When Zn₃Si₂GeP₆ (C2) is calculated with DFT-PBEsol, the volume per atom is 19 A^3/atom.
We ran DFT-HSE06 on Al2AsSb (I-42d) and found that its lattice constant a is 5.928 angstrom and its lattice constant c is 11.81 angstrom.